{"compound": "Hf3ZrSe8", "space_group": "P-4m2", "method": "MACE-MPA-0 (machine-learned potential)", "mean atomic volume [Å³ per atom]": 24}